Task: estimate the r2SCAN on HSE06 geometries result for Ca on Ga's site next to In on Ga's site in wurtzite GaN in P63mc (charge 0, spin 1/2, about C1 symmetry, nucleus: Ga with 4 N at 1.92 to 1.95 Å, 1.95 Å from the atom with the most spin) (remark: the isotropic part lacks core polarization; in a test radical the isotropic part was over 25% off the all-electron value).
Answer: gallium-69 contact hyperfine constant -90.0 MHz and axial hyperfine coupling constant b of ⁶⁹Ga (with A∥ = a + 2b) 2.06 MHz

Q: What does r2SCAN on HSE06 geometries give for Mo on the Ga site (Mo(Ga)) in β-Ga2O3 in C2/m, no. 12 (charge +2, spin 1/2, on the Ga site with 6 O at a mean 2.00 Å, about Cs symmetry, nucleus: Ga with 6 O at 1.91 to 2.11 Å, 3.14 Å from the atom with the most spin, mean of 2 alike) (remark: the isotropic part lacks core polarization; in a test radical the isotropic part was over 25% off the all-electron value)?
A: The gallium-69 contact hyperfine constant is 165 MHz and the axial hyperfine coupling constant b of ⁶⁹Ga (with A∥ = a + 2b) is 3.52 MHz.